First-principles data

## RbKPb2Cl6 (space group Amm2)
r2SCAN shifted to the HSE06 gap + spin-orbit coupling results
long-wavelength index of refraction: 1.92
clamped-ion dielectric permittivity ε(∞): 3.68
real refractive index (589 nm): 2.06
birefringence Δn at long wavelengths: 0.052
birefringence Δn at 589 nm: 0.096
direct optical absorption onset E_onset at 1 μm⁻¹: 2.30 eV

## C20H24N6NiO4 (space group #2)
r2SCAN+rVV10 shifted to the HSE06 gap results
long-wavelength index of refraction: 1.83
clamped-ion dielectric permittivity ε(∞): 3.35
real refractive index (589 nm): 1.91
birefringence Δn at long wavelengths: 0.261
birefringence Δn at 589 nm: 0.339
Abbe coefficient: 11

## LiTlHg2S4 (space group I-42m)
r2SCAN+rVV10 shifted to the HSE06 gap results
long-wavelength index of refraction: 2.64
clamped-ion dielectric permittivity ε(∞): 6.96
real refractive index (589 nm): 2.85
birefringence Δn at long wavelengths: 0.010
birefringence Δn at 589 nm: 0.046
direct optical absorption onset E_onset at 1 μm⁻¹: 1.36 eV

## CrO3 (space group Pnma)
r2SCAN+rVV10 shifted to the HSE06 gap results
long-wavelength index of refraction: 2.25
clamped-ion dielectric permittivity ε(∞): 5.09
real refractive index (589 nm): 2.40
birefringence Δn at long wavelengths: 0.239
birefringence Δn at 589 nm: 0.245
direct optical absorption onset E_onset at 1 μm⁻¹: 3.00 eV
observed: CrO3 (Ama2): refractive index = 1.634 (film, at 193 nm)

## MnV2O5 (space group #63)
r2SCAN+U shifted to the HSE06 gap results
long-wavelength index of refraction: 2.43
clamped-ion dielectric permittivity ε(∞): 5.91
real refractive index (589 nm): 2.88
birefringence Δn at long wavelengths: 0.620
birefringence Δn at 589 nm: 1.047
direct optical absorption onset E_onset at 1 μm⁻¹: 2.13 eV

## C17H16N2 (space group #80)
r2SCAN+rVV10 shifted to the HSE06 gap results
long-wavelength index of refraction: 1.73
clamped-ion dielectric permittivity ε(∞): 2.98
real refractive index (589 nm): 1.77
birefringence Δn at long wavelengths: 0.181
birefringence Δn at 589 nm: 0.214
Abbe coefficient: 21

## RbTlTeSe4 (space group #8)
r2SCAN+rVV10 shifted to the HSE06 gap results
long-wavelength index of refraction: 3.14
clamped-ion dielectric permittivity ε(∞): 9.89
real refractive index (589 nm): 3.73
birefringence Δn at long wavelengths: 0.361
birefringence Δn at 589 nm: 1.296
direct optical absorption onset E_onset at 1 μm⁻¹: 1.56 eV

## ordered Na0.5Li0.5TlCl4 (space group #82)
r2SCAN+rVV10 shifted to the HSE06 gap results
long-wavelength index of refraction: 1.91
clamped-ion dielectric permittivity ε(∞): 3.66
real refractive index (589 nm): 1.99
birefringence Δn at long wavelengths: 0.086
birefringence Δn at 589 nm: 0.096
Abbe coefficient: 14

## Cs2RbNbTe4 (space group I-42m)
r2SCAN+rVV10 shifted to the HSE06 gap results
long-wavelength index of refraction: 2.35
clamped-ion dielectric permittivity ε(∞): 5.51
real refractive index (589 nm): 2.88
birefringence Δn at long wavelengths: 0.018
birefringence Δn at 589 nm: 0.042
direct optical absorption onset E_onset at 1 μm⁻¹: 1.88 eV

## AuSbS2 (space group R-3m)
r2SCAN+rVV10 shifted to the HSE06 gap results
long-wavelength index of refraction: 3.21
clamped-ion dielectric permittivity ε(∞): 10.3
real refractive index (589 nm): 3.92
birefringence Δn at long wavelengths: 0.334
birefringence Δn at 589 nm: 0.370
direct optical absorption onset E_onset at 1 μm⁻¹: 2.34 eV

## Li4RhOsO6 (space group #5)
r2SCAN shifted to the HSE06 gap results
long-wavelength index of refraction: 2.30
clamped-ion dielectric permittivity ε(∞): 5.29
real refractive index (589 nm): 2.46
birefringence Δn at long wavelengths: 0.238
birefringence Δn at 589 nm: 0.330
direct optical absorption onset E_onset at 1 μm⁻¹: 2.79 eV

## NiSnO3 (space group R-3)
r2SCAN+U shifted to the HSE06 gap results
long-wavelength index of refraction: 2.01
clamped-ion dielectric permittivity ε(∞): 4.05
real refractive index (589 nm): 2.06
birefringence Δn at long wavelengths: 0.025
birefringence Δn at 589 nm: 0.023
Abbe coefficient: 30